Simulation summary

compound	system	method	remark	log10 k (s⁻¹) for barrier crossing from the adsorbed state, 300 °C	log10 k (s⁻¹) for barrier crossing from the adsorbed state, 400 °C
α-cristobalite SiO2(101) surface with a single-silanol density of 4.9 nm⁻²	reaction O-Ni(C5H5)* + HCOOH → O-Ni(O2CH)* + CpH (co-reactant's ligand exchange; following O-H* + NiCp2 → O-Ni(C5H5)* + CpH; the grafted Ni is bonded to one O of the surface), 1.63 nm² supercell	transition-state theory on rev-vdW-DF2//r2SCAN+rVV10	r2SCAN+rVV10 missed its lab check on barriers; a barrierless path may exist; a higher saddle may lie on the way; a spin crossing wasn't calculated; the products lie above the transition state	7.8	8.4